DFT results

## Ba$_3$Bi$_2$Te$_2$S$_4$ (R$\bar{3}$m)
r²SCAN+rVV10 results
ΔH$_f$: -1.47 eV/atom

## YSc4Rh2 (P21/m)
r2SCAN results
ΔH$_f$: -0.54 eV/atom